Calculated properties

Ni at the (11-23)[1-100] symmetric tilt grain boundary in hcp Ru, most stable site, one solute atom per 0.83 nm² by r2SCAN -> solute-to-nearest-Ru distance for the Ni solute 2.43 angstrom, QTAIM charge of the Ni solute -0.01 e, Hirshfeld magnetic moment of the Ni solute 0.00 μ_B, volume of the Voronoi polyhedron around the Ni solute 13.8 Å³